compound, symmetry, case, functional, remark, result, expt.
Zn6TiO8, Fm-3m, -, r²SCAN+D3(BJ)-ATM, -, mean electronic relative permittivity 4.704; long-wavelength refractive index (mean over directions) 2.169; birefringence (extraordinary less ordinary index) 0.000, -
HfSnSi2O7, C2, -, DFT (r2SCAN), -, mean electronic relative permittivity 3.822; long-wavelength refractive index (mean over directions) 1.955, -
ZrTlCsF6, P312, -, DFT-PBEsol, -, mean electronic relative permittivity 2.215; long-wavelength refractive index (mean over directions) 1.488; birefringence (extraordinary less ordinary index) -0.092, -
YMgNS, P4/mmm, -, DFT (r2SCAN), doubtful: two programs disagree under PBEsol, mean electronic relative permittivity 6.901; long-wavelength refractive index (mean over directions) 2.627, -
Al2PAsO8, Cmmm, in the Al2PSbO8 lattice, DFT-PBEsol, doubtful, mean electronic relative permittivity 4.235; long-wavelength refractive index (mean over directions) 2.058, -
Ca2RbO6I, R-3, -, DFT-PBEsol, -, mean electronic relative permittivity 3.252; long-wavelength refractive index (mean over directions) 1.803; birefringence (extraordinary less ordinary index) 0.056, -
LiKB2O4, I-4, -, r²SCAN+D3(BJ)-ATM, -, mean electronic relative permittivity 2.871; long-wavelength refractive index (mean over directions) 1.694; birefringence (extraordinary less ordinary index) -0.010, -
Sn3Ca2O8, C2/m, uniaxial strain ∥ [010]: -2%, r²SCAN+D3(BJ), -, mean electronic relative permittivity 3.430; long-wavelength refractive index (mean over directions) 1.852, -
TaCu3Se3Te, R3m, -, DFT-PBEsol, -, mean electronic relative permittivity 8.151; long-wavelength refractive index (mean over directions) 2.855, -
Zn3Se2Te, Imm2, -, HLE16, -, mean electronic relative permittivity 5.577; long-wavelength refractive index (mean over directions) 2.361, -
Ga2SeTe2, Imm2, under biaxial strain of +1% in the (001) plane, DFT-PBEsol, doubtful, mean electronic relative permittivity 10.36; long-wavelength refractive index (mean over directions) 3.219, -
VLiS3, Cm, -, DFT-PBEsol, doubtful, mean electronic relative permittivity 7.270; long-wavelength refractive index (mean over directions) 2.696, -
Cs2ZrCl6 (cesium hexachlorozirconate), P-3m1, -, DFT (r2SCAN), -, mean electronic relative permittivity 2.912; long-wavelength refractive index (mean over directions) 1.706; birefringence (extraordinary less ordinary index) -0.026, -
Al2Ga3YN6, P-4m2, -, HLE16, -, mean electronic relative permittivity 5.005; long-wavelength refractive index (mean over directions) 2.237, -
ZnCdP4, Pc, -, DFT (r2SCAN), -, mean electronic relative permittivity 8.944; long-wavelength refractive index (mean over directions) 2.991, -
Bi3SbO2Se4, Cm, -, DFT-PBEsol, doubtful, mean electronic relative permittivity 15.22; long-wavelength refractive index (mean over directions) 3.901, -
Nb2SrCaBa2O9, P-3m1, -, DFT (r2SCAN), -, mean electronic relative permittivity 4.161; long-wavelength refractive index (mean over directions) 2.040; birefringence (extraordinary less ordinary index) -0.089, -
Mg2CdZnS4, Cm, -, r²SCAN+D3(BJ)-ATM, -, mean electronic relative permittivity 4.520; long-wavelength refractive index (mean over directions) 2.126, -
Mo2YLaN6, Amm2, under biaxial strain of -2.25% in the (010) plane, DFT-PBEsol, doubtful, mean electronic relative permittivity 10.40; long-wavelength refractive index (mean over directions) 3.225, -
La4O4BrClI2, I4mm, -, DFT-PBEsol, doubtful: it relaxed to a cell whose proportions differ from the given one's by over 8%, mean electronic relative permittivity 4.892; long-wavelength refractive index (mean over directions) 2.212; birefringence (extraordinary less ordinary index) -0.088, -
scheelite calcium tungsten oxide, -, -, DFT-PBEsol, -, mean electronic relative permittivity 3.930; long-wavelength refractive index (mean over directions) 1.982; birefringence (extraordinary less ordinary index) 0.021, "electronic permittivity 3.65 (scheelite, in the basal plane), refractive index 1.918 (scheelite, at 589 nm), size of the birefringence 0.016 (scheelite, single crystal, at 589 nm)"
SrBaICl3, R3m, -, DFT (LDA), -, mean electronic relative permittivity 3.159; long-wavelength refractive index (mean over directions) 1.777; birefringence (extraordinary less ordinary index) -0.010, -
K3CsRbF5, Cm, -, DFT (r2SCAN), -, mean electronic relative permittivity 2.050; long-wavelength refractive index (mean over directions) 1.432, -
CuAgBa2Te2F2, P-4m2, at p = 4 GPa, DFT-PBEsol, doubtful, mean electronic relative permittivity 7.047; long-wavelength refractive index (mean over directions) 2.655, -
Th4N4Cl3F, Cm, -, DFT-PBEsol, -, mean electronic relative permittivity 4.550; long-wavelength refractive index (mean over directions) 2.133, -
AgNaN2O6, R-3, -, DFT-PBEsol, -, mean electronic relative permittivity 3.157; long-wavelength refractive index (mean over directions) 1.777, -
AlGa2BAs4, I-42m, -, DFT-PBEsol, doubtful, mean electronic relative permittivity 12.35; mean lattice thermal conductivity at 300 K 34.84 W/(m K); lattice thermal conductivity across the c axis at 300 K 36.89 W/(m K); lattice thermal conductivity along the c axis at 300 K 30.75 W/(m K); mean lattice thermal conductivity at 300 K with a single isotope of each element 35.44 W/(m K); long-wavelength refractive index (mean over directions) 3.514, -
CdZn2BeSeTe3, Pm, at p = 2 GPa, HLE16, -, mean electronic relative permittivity 6.049; long-wavelength refractive index (mean over directions) 2.459, -
BiTeF, P63mc, -1% biaxial strain in the (0001) plane, SOGGA, -, mean electronic relative permittivity 9.375; long-wavelength refractive index (mean over directions) 3.062, -
AgSrSCl, P4/nmm, uniaxial strain ∥ [001]: +2.4%, AK13, -, mean electronic relative permittivity 4.361; long-wavelength refractive index (mean over directions) 2.088, -
SnInSrH, P3m1, -, DFT-PBEsol, doubtful, mean electronic relative permittivity 18.57; long-wavelength refractive index (mean over directions) 4.309, -
RbKGeAs2, Ima2, -, DFT-PBEsol, doubtful, mean electronic relative permittivity 7.102; long-wavelength refractive index (mean over directions) 2.665, -